When the recoil ejection of HfS from the surface of initially bare monoclinic HfO2(-111), then modified (O replaced by S: 5.3 per nm²) (kick along the outward normal to the group HfS as a whole with ligands that it shared with its neighbours, which has 3 Hf-O, 2 Hf-S and 1 S-Hf bonds to the surface and whose Hf lies 1.44 Å below the highest atom, 1.31 nm² cell at 0 K) is calculated with r²SCAN (remark: not checked against measurements), the frozen-fragment dissociation energy for loss of neutral HfS is 14.94 eV.
When the recoil ejection of SiF from the surface of siloxane-reconstructed bare α-quartz SiO2(0001) after addition of HF at 0.7 nm⁻² (COM kick to SiF along the outward normal, 3 Si-O bonds to slab, group's Si at depth 1.52 Å from topmost atom, A_cell = 1.44 nm², T = 0 K) is calculated with PBEsol on r²SCAN geometries (remark: not checked against measurements), the frozen-fragment dissociation energy for loss of neutral SiF is 16.14 eV.
We ran r²SCAN+rVV10 on r²SCAN geometries on the recoil ejection of O from the surface of O/Al(111) at a coverage of 14.5 atoms/nm² (O knocked outward at 0° to the surface normal, no atom higher, 3 O-Al bonds to the substrate, 0.83 nm² supercell at 0 K) (remark: the same calculation in r2SCAN missed its lab check on differences between elements' cohesive energies) and found that its single-point removal energy of neutral O with no geometry optimization is 8.76 eV.
We ran r²SCAN+rVV10 on r²SCAN geometries on the recoil ejection of SiCl from the surface of Si0.5Ge0.5(100) (2×1), H-capped on every dimer atom, with 3.3 nm⁻² of the H exchanged for Cl (kick along the outward surface normal applied to SiCl as a unit, 2 Si-Si and 1 Si-Ge surface bonds, Si 2.00 Å beneath the topmost atom, 1.22 nm² supercell, T = 0 K) (remark: not checked against measurements) and found that its frozen-fragment dissociation energy for loss of neutral SiCl is 6.49 eV.
When the recoil ejection of Br from the surface of bromine-modified silicon (100) (starting surface: clean, p(2×2) asymmetric dimers, amount added: 13.5 atoms/nm²) (Br recoil perpendicular to and away from the surface, outermost site, 1 Br–Si surface bond, cell area 1.18 nm², 0 K) is calculated with r²SCAN (remark: this method missed its lab check on differences between elements' cohesive energies), the single-point removal energy of neutral Br with no geometry optimization is 3.62 eV.
We ran r²SCAN on the recoil ejection of S from the surface of S/Cu(110) at a coverage of 5.6 atoms/nm² (S knocked outward at 0° to the surface normal, no atom higher, 5 S-Cu bonds to the substrate, 0.72 nm² supercell at 0 K) (remark: this method missed its lab check on differences between elements' cohesive energies) and found that its single-point removal energy of neutral S with no geometry optimization is 5.00 eV.
We ran RPBE on r²SCAN geometries on the recoil ejection of WH from the surface of H/W(110) at a coverage of 14.2 atoms/nm² (collective kick of the WH unit (shared ligands in) along the surface normal, outward, 10 W–W, 2 W–H and 2 H–W bonds to the surface, W at −1.10 Å relative to the highest atom, 0.85 nm² cell, 0 K) (remark: the same calculation in r2SCAN missed its lab check on differences between elements' cohesive energies) and found that its frozen-fragment dissociation energy for loss of neutral WH is 9.50 eV.
When the recoil ejection of Al from the surface of AlN(10-10), with one F on each top Al and one H on each top N (kick along the outward normal to the Al atom, which has 4 Al-N bonds to the surface and lies 2.45 Å below the highest atom, 0.93 nm² cell at 0 K) is calculated with RPBE on r²SCAN geometries (remark: not checked against measurements), the single-point removal energy of neutral Al with no geometry optimization is 12.68 eV.